Computed values

Calculations on breakdown of W(CH3)3(CH) already adsorbed on tungsten (110) into W(CH3)2(CH)* and CH3* with rev-vdW-DF2 yield a W-C distance in the transition state (breaking bond) of 2.98 Å, a magnitude of the transition state's imaginary frequency (rigid slab) of 162 cm-1, a net Bader charge on the adsorbate in the transition state of -1.38 e and a zero-point correction to the forward barrier of -0.02 eV.